crystal  system  functional  remark  result
α-quartz SiO2  B_Si-H_i, charge 0, C1 symmetry, local vibrational mode: the 3rd highest of 7  RPBE at r2SCAN's lattice  its lab check passed, but had no case like this  harmonic vibrational frequency 1286 cm-1
AlCl2F/IrAl(110) with mixed Al/Ir termination  -  rev-vdW-DF2  -  minimum bond length from adsorbed-species aluminum to surface iridium 2.45 angstrom; d_min(Al_ads-Al_surf) 2.84 angstrom; minimum bond length from adsorbed-species chlorine to surface iridium 2.56 angstrom; minimum bond length from adsorbed-species fluorine to surface aluminum 1.89 angstrom; longest Al-Cl bond length in the adsorbate 2.29 angstrom; adsorbate Al–F bond length 1.82 angstrom
amorphous InGaZnO4 of low density (4.75 g/cm³)  O atom (bonded to 2 Ga and 1 Zn; 2.71 Å from the defect) at an O vacancy holding one H (charge -1; as H on metal; the missing O was bonded to 1 In, 1 Ga and 1 Zn; nearest metals Zn at 1.6 Å, Ga at 2.0 Å, In at 2.5 Å, Ga at 3.2 Å and Zn at 3.7 Å)  HSE06 on r2SCAN geometries  such values missed their lab check; a learned potential made the glass; metals trap two of the electrons, and in HSE06 such forms are almost never as stable as charge +1  electric quadrupole coupling constant C_Q of the O-17 nucleus 5.74 MHz
hydroxylated monoclinic HfO2(-111), with 2.3 terminal OH and 2.3 bridging OH per nm²  surface Hf atom (bonded to 6 O, and to Se of the adsorbate; 1.7 Å below the adsorbate-free surface's top heavy atom) beside reacted H2Se (split into HSe (on Hf) and H (on O)), coverage 0.76 per nm²  HSE06 ΔSCF on r2SCAN+rVV10 geometries  its lab check passed, but had no case like this; other products may be lower; less sure for a transition metal in a compound  binding energy offset of the hafnium 4f7/2 photoemission peak from the substrate's own peak -0.03 eV